Calculated properties

Formula, Space group, Case, Functional, Remark, Result, observed
rock salt HfN, "Fm-3m, No. 225", under uniaxial strain of +1.2% in the [111] direction, TASK, -, mean density of states in a window of roughly ±0.2 eV centred on E_F 0.284 states/eV per atom; ⟨v_F⟩ 11.45 10⁵ m/s, -
TiRh, "P4/mmm, No. 123", (001) in-plane biaxial strain of +1%, PBEsol, doubtful, strain energy per atom 1.987 meV/atom, -
Ni₃Te₄, "C2/m, No. 12", -, PET-OMat-S (machine-learned potential), -, ΔH_f -0.21 eV per atom, -
PtCo₂Pd, "P3m1, No. 156", -, r²SCAN, -, volume 13.3 Å³/atom, -
ordered Ta₀.₃Nb₀.₇, "C2/m, No. 12", (010) in-plane biaxial strain of +0.5%, HSE06, -, calculated E_gap 0.00 eV, -
Ta₂MoSe₄Te₂, "P3m1, No. 156", (0001) in-plane biaxial strain of +4.5%, LDA, -, calculated E_gap 0.00 eV, -
NaFeCr₂O₈, "C2/m, No. 12", -, HSE06, -, highest spin moment of any atom 4.225 μ_B, -
Ba₃MgRh₂O₈, "P-3m1, No. 164", -, MACE-MPA-0 (machine-learned potential), -, lowest ω_opt(Γ) (< 0 if imaginary) -163.7 cm-1, -
TiW2Mo4Al, R3m, +1% uniaxial strain along [0001], r²SCAN, -, mean density of states in a window of roughly ±0.4 eV centred on E_F 0.808 states/eV per atom; strain energy per atom 1.154 meV/atom; uniaxial stress (tension positive) 2.560 GPa, -
NbTe₄, "P4/mcc, No. 124", under uniaxial strain of +0.75% in the [001] direction, HSEsol, -, calculated E_gap 0.00 eV, "unstrained NbTe4 (P4/mcc): band gap = 0 eV (metallic, no gap)"
LaSb2, P4/nmm, -, PBEsol, -, volume 29.2 Å³/atom, -
Cs₂Te₃, "Cmc2₁, No. 36", under uniaxial strain of -1% in the [100] direction, PBEsol, -, volume 42.4 Å³/atom, -